At the HISS level, a Mg-on-Ga substitution neighboring a Ga vacancy in beta-gallium oxide (#12) (on the Ga site with 4 O neighbours at a mean 1.84 Å and the Ga site with 4 O neighbours at a mean 1.84 Å, net spin 1 μB at charge +1 and 2 μB at charge 0, in a metastable form at charge 0) (remark: the same atoms are lower as another defect; one charge is never the lowest (negative U); the pair isn't bound at some charges; from an extrapolated curve; such values missed their lab check) shows a reorganisation energy λ for q = 0, starting at the q = +1 equilibrium geometry of 4.68 eV.

According to DFT-r2SCAN, a P-on-N substitution in w-aluminum nitride (net spin 0 μB at charge +4 and 1 μB at charge +3) (remark: it has rearranged away from the named sites; the same atoms are lower as another defect; an unsure charge correction; one charge would lose its carrier to a band; from an extrapolated curve; such values missed their lab check) has a reorganisation energy λ for q = +4, starting at the q = +3 equilibrium geometry of 0.91 eV.

According to DD-r2SCAN, the H interstitial in cubic calcium fluoride (net spin 1 μB at charge 0 and 0 μB at charge -1) (remark: one charge is never the lowest (negative U); such values missed their lab check) has a reorganisation energy λ for q = 0, starting at the q = -1 equilibrium geometry of 2.23 eV, a SHR in charge state 0, from the geometry of charge state -1 of 49, an effective phonon frequency ħΩ for charge state 0 in the 0/-1 configuration coordinate diagram of 42 meV, a reorganisation energy λ for q = -1, starting at the q = 0 equilibrium geometry of 2.23 eV, a SHR in charge state -1, from the geometry of charge state 0 of 48 and an effective phonon frequency ħΩ for charge state -1 in the 0/-1 configuration coordinate diagram of 43 meV.

At the DFT-HSE06 level, Y on Zr's site next to interstitial H in HfZrO4 (Pc) (net spin 1 μB at charge +1 and 0 μB at charge 0, in a metastable form at charge 0) (remark: the same atoms are lower as another defect; from an extrapolated curve; such values missed their lab check) shows a reorganisation energy λ for q = +1, starting at the q = 0 equilibrium geometry of 1.00 eV and a SHR in charge state +1, from the geometry of charge state 0 of 29.

At the HISS level, a Zr-on-Si substitution neighboring the Li interstitial in alpha-quartz silica (#154) (net spin 0 μB at charge +1 and 1 μB at charge 0) (remark: such values missed their lab check) shows a reorganisation energy λ for q = +1, starting at the q = 0 equilibrium geometry of 1.32 eV, a SHR in charge state +1, from the geometry of charge state 0 of 35, an effective phonon frequency ħΩ for charge state +1 in the +1/0 configuration coordinate diagram of 31 meV, a reorganisation energy λ for q = 0, starting at the q = +1 equilibrium geometry of 1.34 eV, a SHR in charge state 0, from the geometry of charge state +1 of 34 and an effective phonon frequency ħΩ for charge state 0 in the +1/0 configuration coordinate diagram of 32 meV.

According to DFT-HSE06, a S-on-As substitution neighboring an As vacancy in zinc-blende gallium arsenide (net spin 0 μB at charge +2 and 1 μB at charge +1) (remark: one charge is never the lowest (negative U); the pair isn't bound at some charges; such values missed their lab check) has a reorganisation energy λ for q = +2, starting at the q = +1 equilibrium geometry of 0.60 eV and a reorganisation energy λ for q = +1, starting at the q = +2 equilibrium geometry of 0.52 eV.

At the DFT-r2SCAN level, a Sn-on-In substitution neighboring a Zn vacancy in InGaZnO4 (IGZO) (#10) (with its cations ordered, on the In site with 6 O neighbours at a mean 2.19 Å, net spin 1 μB at charge 0 and 0 μB at charge -1) (remark: one charge is never the lowest (negative U); from an extrapolated curve; such values missed their lab check) shows a reorganisation energy λ for q = 0, starting at the q = -1 equilibrium geometry of 0.38 eV and a SHR in charge state 0, from the geometry of charge state -1 of 8.2.

According to HISS, a Fe-on-Ga substitution neighboring a N interstitial in wurtzite gallium nitride (#186) (net spin 4 μB at charge 0 and 3 μB at charge -1) (remark: such values missed their lab check) has a reorganisation energy λ for q = 0, starting at the q = -1 equilibrium geometry of 0.52 eV, a SHR in charge state 0, from the geometry of charge state -1 of 12, an effective phonon frequency ħΩ for charge state 0 in the 0/-1 configuration coordinate diagram of 37 meV, a reorganisation energy λ for q = -1, starting at the q = 0 equilibrium geometry of 0.52 eV, a SHR in charge state -1, from the geometry of charge state 0 of 11 and an effective phonon frequency ħΩ for charge state -1 in the 0/-1 configuration coordinate diagram of 39 meV.

At the DD-RSH-CAM level, Co on Ge's site in GeSi3 (P-4m2) (an ordered alloy) (remark: unreliable, as a larger cell changes the relaxation energy greatly; this method missed its lab check on levels) shows a lattice reorganization energy λ (e⁻ capture, initial q = 0) of 0.12 eV.

According to DD-r2SCAN, substitutional Bi neighboring substitutional P in germanium-I (net spin 0 μB at charge +2 and 1 μB at charge +1) (remark: one charge is never the lowest (negative U); the pair isn't bound at some charges; from an extrapolated curve; such values missed their lab check) has a reorganisation energy λ for q = +1, starting at the q = +2 equilibrium geometry of 0.15 eV and a SHR in charge state +1, from the geometry of charge state +2 of 13.

At the DD-r2SCAN level, a Co-on-Ti substitution in rutile (titanium dioxide) (net spin 4 μB at charge -1 and 3 μB at charge -2) (remark: the spin is unsure; depends on the cell's size; such values missed their lab check) shows a reorganisation energy λ for q = -1, starting at the q = -2 equilibrium geometry of 0.78 eV, a SHR in charge state -1, from the geometry of charge state -2 of 16, an effective phonon frequency ħΩ for charge state -1 in the -1/-2 configuration coordinate diagram of 40 meV, a reorganisation energy λ for q = -2, starting at the q = -1 equilibrium geometry of 0.76 eV, a SHR in charge state -2, from the geometry of charge state -1 of 15 and an effective phonon frequency ħΩ for charge state -2 in the -1/-2 configuration coordinate diagram of 40 meV.

At the DFT-HSE06 level, the W interstitial in corundum (alumina) (net spin 1 μB at charge -1 and 0 μB at charge -2) (remark: one charge is never the lowest (negative U); such values missed their lab check) shows a reorganisation energy λ for q = -1, starting at the q = -2 equilibrium geometry of 1.09 eV, a SHR in charge state -1, from the geometry of charge state -2 of 15, an effective phonon frequency ħΩ for charge state -1 in the -1/-2 configuration coordinate diagram of 60 meV, a reorganisation energy λ for q = -2, starting at the q = -1 equilibrium geometry of 1.06 eV, a SHR in charge state -2, from the geometry of charge state -1 of 15 and an effective phonon frequency ħΩ for charge state -2 in the -1/-2 configuration coordinate diagram of 58 meV.

At the DFT-r2SCAN level, Ir on Zr's site in monoclinic ZrO2 (P21/c) (net spin 4 μB at charge +3 and 3 μB at charge +2) (remark: the spin is unsure; one charge would lose its carrier to a band; from an extrapolated curve; such values missed their lab check) shows a reorganisation energy λ for q = +3, starting at the q = +2 equilibrium geometry of 0.81 eV and a SHR in charge state +3, from the geometry of charge state +2 of 22.

At the HISS level, substitutional Au neighboring substitutional Sn in silicon-I (net spin 1 μB at charge 0 and 0 μB at charge -1) (remark: such values missed their lab check) shows a reorganisation energy λ for q = 0, starting at the q = -1 equilibrium geometry of 0.16 eV, a SHR in charge state 0, from the geometry of charge state -1 of 11, an effective phonon frequency ħΩ for charge state 0 in the 0/-1 configuration coordinate diagram of 15 meV, a reorganisation energy λ for q = -1, starting at the q = 0 equilibrium geometry of 0.15 eV, a SHR in charge state -1, from the geometry of charge state 0 of 10 and an effective phonon frequency ħΩ for charge state -1 in the 0/-1 configuration coordinate diagram of 15 meV.

According to DFT-r2SCAN, a Ti-on-Hf substitution neighboring the N interstitial in monoclinic hafnium oxide (#14) (net spin 0 μB at charge +1 and 1 μB at charge 0, in a metastable form at charge 0) (remark: one charge is never the lowest (negative U); such values missed their lab check) has a reorganisation energy λ for q = +1, starting at the q = 0 equilibrium geometry of 0.85 eV, a SHR in charge state +1, from the geometry of charge state 0 of 16, an effective phonon frequency ħΩ for charge state +1 in the +1/0 configuration coordinate diagram of 46 meV, a reorganisation energy λ for q = 0, starting at the q = +1 equilibrium geometry of 0.84 eV, a SHR in charge state 0, from the geometry of charge state +1 of 16 and an effective phonon frequency ħΩ for charge state 0 in the +1/0 configuration coordinate diagram of 44 meV.

According to DFT-HSE06, As on C's site next to a vacancy of C in C (Fd-3m) (net spin 2 μB at charge +1 and 1 μB at charge 0) (remark: such values missed their lab check) has a reorganisation energy λ for q = +1, starting at the q = 0 equilibrium geometry of 0.09 eV, a SHR in charge state +1, from the geometry of charge state 0 of 0.81, an effective phonon frequency ħΩ for charge state +1 in the +1/0 configuration coordinate diagram of 107 meV, a reorganisation energy λ for q = 0, starting at the q = +1 equilibrium geometry of 0.09 eV, a SHR in charge state 0, from the geometry of charge state +1 of 0.79 and an effective phonon frequency ħΩ for charge state 0 in the +1/0 configuration coordinate diagram of 109 meV.

According to HISS, a B-on-C substitution in β-silicon carbide (net spin 1 μB at charge 0 and 0 μB at charge -1) (remark: such values missed their lab check) has a reorganisation energy λ for q = 0, starting at the q = -1 equilibrium geometry of 0.46 eV, a SHR in charge state 0, from the geometry of charge state -1 of 6.3, an effective phonon frequency ħΩ for charge state 0 in the 0/-1 configuration coordinate diagram of 67 meV, a reorganisation energy λ for q = -1, starting at the q = 0 equilibrium geometry of 0.54 eV, a SHR in charge state -1, from the geometry of charge state 0 of 6.6 and an effective phonon frequency ħΩ for charge state -1 in the 0/-1 configuration coordinate diagram of 77 meV.

According to DFT-HSE06, a Ga-on-In substitution neighboring an In vacancy in c-indium oxide (on the In site with 6 O neighbours at a mean 2.19 Å and the In site with 6 O neighbours at a mean 2.19 Å, net spin 1 μB at charge 0 and 0 μB at charge -1) (remark: a lower electronic state was found; such values missed their lab check) has a reorganisation energy λ for q = 0, starting at the q = -1 equilibrium geometry of 1.40 eV, a SHR in charge state 0, from the geometry of charge state -1 of 41, an effective phonon frequency ħΩ for charge state 0 in the 0/-1 configuration coordinate diagram of 31 meV, a reorganisation energy λ for q = -1, starting at the q = 0 equilibrium geometry of 1.44 eV, a SHR in charge state -1, from the geometry of charge state 0 of 43 and an effective phonon frequency ħΩ for charge state -1 in the 0/-1 configuration coordinate diagram of 31 meV.

At the HISS level, a N-on-S substitution in zinc-blende ZnS (#216) (net spin 1 μB at charge 0 and 0 μB at charge -1) (remark: from an extrapolated curve; such values missed their lab check) shows a reorganisation energy λ for q = 0, starting at the q = -1 equilibrium geometry of 0.77 eV.